Calculated properties

At the ωB97M-V//ωB97X-D3(BJ) level, the gas-phase ion-pair formation e⁻ + SiMe3(SMe) → SiMe3⁺ + SMe⁻ + e⁻ (remark: not checked against measurements) shows a thermodynamic threshold energy at 0 K of 8.17 eV.
At the PBE0-D3(BJ)//ωB97X-D3(BJ) level, gas-phase negative ion formation via e⁻ + C6F14 → CF3CFCF2CF2CF2CF3⁻ + F (parent molecule: perfluorohexane) (remark: not checked against measurements) shows a thermodynamic threshold energy at 0 K of 2.12 eV.
According to B2GP-PLYP-D3(BJ)//ωB97X-D3(BJ), the gas-phase dissociative ionization e⁻ + isoprene → CH2CHCCH2 + CH3⁺ + 2 e⁻ (parent molecule: 2-methyl-1,3-butadiene) (remark: this method's mean absolute error is over its lab check's limit) has a thermodynamic threshold energy at 0 K of 13.59 eV.
At the B2GP-PLYP-D3(BJ)//ωB97X-D3(BJ) level, the gas-phase dissociative electron attachment e⁻ + ZrCp2Me2 → ZrCp2Me + CH3⁻ (remark: not checked against measurements) shows a thermodynamic threshold energy at 0 K of 2.68 eV.